amorphous In-Ga oxide (In:Ga = 1:2), O atom (bonded to 1 In and 3 Ga at 1.93 to 2.33 Å), defect-free, quenched sample 2 by HSE06 on r2SCAN geometries (remark: such values missed their lab check; a learned potential made the glass) → ¹⁷O quadrupolar coupling constant C_Q 2.64 MHz
amorphous InGaZnO4 (cooled at 270 K/ps), O atom (bonded to 1 In and 3 Zn; 2.57 Å from the defect) at an O vacancy (charge 0; the missing O was bonded to 2 In and 1 Zn; nearest metals Zn at 1.7 Å, In at 1.9 Å, In at 2.4 Å, Zn at 2.9 Å and Zn at 3.1 Å) by HSE06 on r2SCAN geometries (remark: such values missed their lab check; a learned potential made the glass) → ¹⁷O quadrupolar coupling constant C_Q -2.90 MHz
amorphous In-Ga-Zn oxide (In:Ga:Zn = 5:1:3), O atom (bonded to 2 In and 1 Zn; 1.71 Å from the defect) at interstitial H (charge +1; as a hydroxyl; nearest metals Zn at 2.4 Å, In at 2.6 Å, Ga at 2.6 Å, In at 2.8 Å and In at 3.1 Å) by r²SCAN (remark: such values missed their lab check; a learned potential made the glass; the sign means little, as η is near 1) → ¹⁷O quadrupolar coupling constant C_Q 4.46 MHz, asymmetry ηQ of the quadrupole coupling tensor 0.94
amorphous In-Ga-Zn oxide (In:Ga:Zn = 3:1:1), O atom (bonded to 2 In and 2 Ga at 1.87 to 2.56 Å), defect-free, quenched sample 2 by r²SCAN (remark: such values missed their lab check; a learned potential made the glass) → ¹⁷O quadrupolar coupling constant C_Q 4.43 MHz, asymmetry ηQ of the quadrupole coupling tensor 0.58
amorphous mixed oxide of indium, gallium and zinc in the atomic proportions 2:2:1, O atom (bonded to 1 In and 2 Ga at 1.85 to 2.15 Å), defect-free, quenched sample 7 by r2SCAN with semicore states (remark: such values missed their lab check; a learned potential made the glass) → ¹⁷O quadrupolar coupling constant C_Q 5.20 MHz
amorphous mixed oxide of indium, gallium and zinc in the atomic proportions 2:3:1, O atom (bonded to 3 Ga at 1.86 to 1.89 Å), defect-free, quenched sample 2 by HSE06 on r2SCAN geometries (remark: such values missed their lab check; a learned potential made the glass) → ¹⁷O quadrupolar coupling constant C_Q 5.16 MHz